First-principles data

DFT (PBEsol) run on ordered HgS0.5Se0.25Te0.25 (P-4m2) finished: elastic constant C44 = 14.95 GPa, Poisson's ratio (Hill average) = 0.388, longitudinal speed of sound in a polycrystal = 2.971 km/s, transverse speed of sound in a polycrystal = 1.272 km/s, elastic Debye temperature = 140.3 K
r2SCAN+SOC run on ZrSiGe2O8 (Immm), at 5 gigapascals finished: volume = 9.7 Å³ per atom